Simulation summary

Compound  Space group  Method  Formation energy [eV/atom]
Y₂TiAl₃  R3̄m  PBEsol  -0.45
Sb₁₂B₂O₂₁  P1  r2SCAN  -1.54
lanthanum monobromide (LaBr)  P6₃/mmc  r2SCAN+rVV10  -1.60
NaMnCdGe₂  P2₁/m  r2SCAN  -0.08
quartz-type boron arsenate  P3₁21  PBEsol  -1.72
NaIn₂  P6₃/mmc  r2SCAN  -0.23
NaAg₃Sc₄S₈  P3̄m1  r2SCAN+rVV10  -1.58
XeIBr  P2₁/c  r2SCAN  -0.06